{"formula": "tetragonal Zn3AgBa2Sb4", "sg": "No. 115", "xc": "r2SCAN", "C44 [GPa]": 31.01, "VRH Poisson's ratio": 0.324}
{"formula": "tetragonal Al3Zr5(101) surface", "sg": "No. 140", "case": "4.8 Å film", "xc": "HSE06", "remark": "doubtful: it includes the strain energy of another functional's geometry", "γ_surf [J m⁻²]": 1.72}